Simulation summary

transition-state theory on optB88-vdW//r2SCAN+rVV10 run on OH-terminated amorphous HfO2 (6.7 OH nm⁻²), tetrakis(dimethylamido)hafnium adsorbed on a full inhibitor layer of pinacolborane (bound by HBpin + H* → BC6H12O2* + H2; 3.3 per nm²), 1.19 nm² supercell (remark: not checked against measurements; one patch of a glass that a learned potential made; with estimated vibrations) finished: log10 of the molecular desorption rate constant in s⁻¹ at 150 °C = 9.3, log10 of the molecular desorption rate constant in s⁻¹ at 250 °C = 11.2, log10 of the molecular desorption rate constant in s⁻¹ at 350 °C = 12.4